First-principles data

formula, space group, theory, result
PtTiO4, Imma, DFT-HSE06, calculated least direct gap 3.33 eV
LiCo2P, Fm-3m, DFT-PBE, formation energy -0.47 eV per atom
NbIBr3, Immm, r2SCAN+D4, magnetic moment 0.00 μB per atom
Lu2HfH2O4, P4_2/nmc, DFT-HSE06, calculated band gap 4.07 eV
MgTi2V2N5, Pm, DFT-r2SCAN, volume 9.1 Å³ per atom
Y3In, P6_3/mmc, DFT-r2SCAN, volume 29.2 Å³ per atom
LaN, Pnma, optB88-vdW, magnetic moment 0.00 μB per atom
GeSi2O6, I-42d, an optimally tuned hybrid with spin-orbit coupling, calculated band gap 9.39 eV
CaFe2As2, I4/mmm, r2SCAN+rVV10, magnetic moment 0.00 μB per atom
Ti7Sb, Im-3m, DFT-PBE, volume 17.6 Å³ per atom
Cs3Bi2F9, R-3m, r2SCAN+rVV10, magnetic moment 0.00 μB per atom
Li4Ti3O7, P1, r2SCAN+U, largest atomic moment 0.62 μB; magnetisation 0.00 T; lead of parallel spins over the best other order -2 meV per magnetic atom